{"compound": "NaN3", "space_group": "R-3m", "method": "SevenNet-0 (machine-learned potential)", "remark": "without LO-TO splitting", "maximum zone-center phonon frequency (no LO-TO splitting) [1/cm]": 2154}
{"compound": "orthorhombic TaNi5", "space_group": "#65", "system": "biaxially strained by -2.25% in the (001) plane, cell otherwise fixed", "method": "r²SCAN+rVV10", "density of states within about 0.2 eV of the Fermi energy [states/eV per atom]": 0.740, "energy relative to the unstrained structure [meV atom⁻¹]": 20.31, "average of the two in-plane principal stresses (tension taken as positive) [GPa]": -13.52}
{"compound": "rhombohedral ordered InP0.25Sb0.75", "space_group": "#160", "method": "DFT-PBEsol", "volume [A^3/atom]": 32.2}
{"compound": "rhombohedral NaIF6", "space_group": "#148", "method": "DFT-r2SCAN", "lowest Γ-point phonon frequency excluding acoustic modes (imaginary reported as negative) [1/cm]": -121.1, "orientationally averaged electronic relative permittivity ε_r,∞": 2.456, "polarization-averaged long-wavelength refractive index": 1.567, "optical birefringence (extraordinary minus ordinary)": 0.041}
{"compound": "trigonal HgZnSSe", "space_group": "#156", "system": "+3% (0001) biaxial strain", "method": "DFT-r2SCAN", "volume [A^3/atom]": 25.1}
{"compound": "tetragonal HfIrGe2", "space_group": "#129", "method": "DFT-r2SCAN", "density ρ [g/cm³]": 12.58, "mean nearest-neighbour distance [angstrom]": 2.673, "lattice constant a [angstrom]": 3.943, "cell parameter along the c axis [angstrom]": 8.759, "⟨d⟩ from the Ir site to its 4 NNs [angstrom]": 2.520}
{"compound": "orthorhombic YSc4GaN6", "space_group": "#47", "method": "LAK", "remark": "doubtful: it includes the strain energy of another functional's geometry", "heat of formation [eV per atom]": -1.66}
{"compound": "rhombohedral In2Al3P2Sb3", "space_group": "#160", "system": "at a pressure of 0.5 GPa", "method": "DFT-r2SCAN", "remark": "without LO-TO splitting", "maximum zone-center phonon frequency (no LO-TO splitting) [1/cm]": 433}
{"compound": "tetragonal V2Ru3Zn", "space_group": "#123", "system": "under uniaxial strain of -1.6% in the [001] direction", "method": "DFT-HSE06", "calculated band-gap energy [eV]": 0.00}
{"compound": "tetragonal BaSr3AsBiO", "space_group": "#107", "method": "DFT-HSE06", "frequency of the highest optical mode at Γ in the computed cell [1/cm]": 287.1, "mixing enthalpy with respect to I4mm Sr4AsBiO and I4mm Ba4AsBiO [meV atom⁻¹]": -11.04}
{"compound": "monoclinic GeSiN2O", "space_group": "#8", "method": "DFT-r2SCAN", "heat of formation [eV per atom]": -1.20}
{"compound": "trigonal Cd6Hg2Se5Te3", "space_group": "#156", "method": "DFT-r2SCAN", "density ρ [g/cm³]": 6.140, "mean nearest-neighbour distance [angstrom]": 2.705, "lattice constant a [angstrom]": 4.458, "cell parameter along the c axis [angstrom]": 29.12, "⟨d⟩ from the Hg site to its 4 NNs [angstrom]": 2.733}